compound	space group	system	method	remark	result
Zr2CuSi2	C2/m	(001) surface, slab: large	RPBE	-	RPBE adsorption energy of F -1.177 eV
GaSb2Te2Cl4	#2	(10-1) surface	the study of adsorption in HSE06+D4 (starting from r2SCAN+rVV10's structures)	-	HSE06-D4 adsorption energy of CO -0.29 eV
ScNiP	Pnma	(100) surface, no spin	DFT-PBEsol	-	electron work function 2.6 eV
Fe6CoSi	#123	(100) surface	DFT-r2SCAN	-	γ_surf 2.4 J/m²
ScPtAl	Pnma	-	r2SCANh	-	net magnetic moment μ 0.0 μ_B/atom
Na2CuAlP2	#72	-	r2SCAN+rVV10	-	ΔE_f -0.6 eV atom⁻¹
La5Si3	#12	-	DFT-r2SCAN	-	modulus of rigidity 24 GPa; Young modulus 63 GPa
Ti5Sn4	P63/mcm	-	DFT-r2SCAN	-	incompressibility 112 GPa
NbSe	#194	(10-12) surface	r2SCAN+rVV10	-	electron work function 3.8 eV
CdZn4Se4S	#44	-	r2SCAN+rVV10	-	ΔE_f -0.8 eV atom⁻¹
RbGeIO6	#149	-	DFT-HSE06	-	calculated E_gap 4.8 eV
Y15VO16(O2)8	Cm	-	DFT-r2SCAN	the magnetic order is undecided	net magnetic moment μ 0.0 μ_B/atom